r2SCAN meta-GGA gives an O atom (bonded to 1 In, 1 Ga and 2 Zn; 3.21 Å from the defect) at interstitial H (charge -1; as H on metal; nearest metals Ga at 1.5 Å, Zn at 2.5 Å, In at 2.6 Å, Zn at 2.9 Å and In at 3.3 Å) in InGaZnO4 quenched into the amorphous state at 270 K ps⁻¹ (remark: such values missed their lab check; a learned potential made the glass; usually not the lowest form at this charge; the sign means little, as η is near 1) a ¹⁷O C_Q of -3.22 MHz and a ηQ of 0.97.